crystal, case, functional, remark, result
the aqueous cleavage of the Si-N bond of Si(OSiH3)2(NH2)-NHSiH3 (a cluster model of silicon oxynitride) by two HF, "3 further explicit waters, etchant at 1 mol/L, its parts already together, associative path", r2SCAN-D4/SMD//B3LYP-D4, this method missed its lab check, Gibbs energy ΔG of the post-reactive complex relative to the reactants at infinite separation (25 °C) -65.9 kJ/mol
α-cristobalite SiO2(101) with 4.9 F per nm², "ligand transfer F* + Si(CH3)3(OCH3) → OCH3* + SiF(CH3)3, which hands OCH3 to a top Si atom (originally bonded to 3 O and 1 F), 1.63 nm² cell", rev-vdW-DF2//r2SCAN+rVV10, r2SCAN+rVV10 missed its lab check on barriers; a higher saddle may lie on the way, "activation energy from the adsorbed state 1.15 eV; E_TS − E_separated reactants 0.77 eV; activation energy of the reverse reaction, measured from the adsorbed products 1.30 eV; overall barrier including desorption (largest rise from any state to a later one) 1.15 eV"